crystal & space group & functional & result \\
\hline
magnesium rhodium hydride Mg2RhH5 & P4/nmm, tetragonal & r2SCAN shifted to the HSE06 gap & n(0) 2.54; electronic contribution to the dielectric constant 6.45; refractive index n (λ = 589 nm) 2.85; static electronic birefringence 0.290; Δn(589 nm) 0.581; E_onset (direct absorption, α = 1/μm) 2.52 eV \\
Sr8As5H & I-4, tetragonal & r2SCAN+rVV10 shifted to the HSE06 gap & n(0) 2.71; electronic contribution to the dielectric constant 7.33; refractive index n (λ = 589 nm) 3.27; static electronic birefringence 0.066; Δn(589 nm) 0.138; E_onset (direct absorption, α = 1/μm) 2.22 eV \\
C13H14N2O4S2 & P21 & r2SCAN+rVV10 shifted to the HSE06 gap & n(0) 1.76; electronic contribution to the dielectric constant 3.11; refractive index n (λ = 589 nm) 1.80; static electronic birefringence 0.092; Δn(589 nm) 0.105; νd 26 \\
silver fluoride Ag3F4 & I-42d, tetragonal & r2SCAN shifted to the HSE06 gap & n(0) 2.43; electronic contribution to the dielectric constant 5.90; refractive index n (λ = 589 nm) 2.89; static electronic birefringence 0.630; Δn(589 nm) 2.119; E_onset (direct absorption, α = 1/μm) 1.67 eV \\